{"formula": "hcp Tm", "sg": "P63/mmc", "xc": "r²SCAN+rVV10", "length of lattice vector a [Å]": 3.508, "cell length c [Å]": 5.625, "experiment": "a = 3.54, c = 5.56 Å (hcp, 298 K)"}